Computed values

| formula | symmetry | system | theory | remark | result |
|---|---|---|---|---|---|
| monoclinic ZrO2 | P21/c | C on O's site next to Ca on Zr's site, charge -2, at a 3-fold site of O, C1 symmetry | PBEsol at r2SCAN's lattice | - | bond length C-O (at the defect) 1.508 Å |
| bare Pt(111) | - | C atom (in C12H9Co2O6; bonded to O and Co; one of 2 alike) of reacted dicobalt hexacarbonyl tert-butylacetylene (split into C12H9Co2O6 (on Pt) and H (on Pt)), coverage 0.94 per nm² | r2SCAN+rVV10 | other products may be lower | bond length C-O 1.14 Å; bond length C-Co 1.73 Å; height above the adsorbate-free surface's top heavy atom 3.9 Å |
| silanol-terminated SiO₂ (α-cristobalite, (101) face) with 4.9 single ≡Si–OH sites per nm² | - | C atom (in C7H9MgO3; bonded to O and 3 C) of the adsorbed product of the step O-Mg(EtCp)* + O3 → O-Mg(EtCpO3)* (earlier: Mg(EtCp)2 binds at O-H and loses EtCp as EtCpH), surface coverage 0.61 nm⁻² | r2SCAN+rVV10 | the product may have lower forms | bond length C-O 1.44 Å; shortest bond length C-C 1.52 Å; longest bond length C-C 1.58 Å; height above the adsorbate-free surface's top heavy atom 2.5 Å |
| alpha-Al2O3 | R-3c | C on Al's site next to Cl on O's site, charge +1, C1 symmetry | PBEsol at r2SCAN's lattice | - | bond length C-O (the shortest at the defect) 1.360 Å |
| aminated m-HfO₂(001) (3.8 μ-NH₂ nm⁻², 3.8 μ-OH nm⁻²) | - | C atom (in C7H5CoO2; bonded to O and Co) of reacted CoCp(CO)2 (turned into C7H7CoNO2 (with NH2 from the slab, on Hf)), surface coverage 0.95 nm⁻² | r2SCAN+rVV10 | the surface is metastable, as it has a lower form; other products may be lower | bond length C-O 1.18 Å; bond length C-Co 1.67 Å; height above the adsorbate-free surface's top heavy atom 1.5 Å |
| adsorbate-free Ti(0001) | - | C atom (in CO; bonded to O, and to 3 Ti of the surface) of reacted Mo(CO)6 (split into C4MoO4 (on Ti), C (on Ti), O (on Ti) and CO (on Ti)), surface coverage 0.84 nm⁻² | r2SCAN+rVV10 | other products may be lower | bond length C-O 1.41 Å; shortest bond length C-Ti (to the surface) 2.04 Å; longest bond length C-Ti (to the surface) 2.12 Å; height above the adsorbate-free surface's top heavy atom 1.3 Å |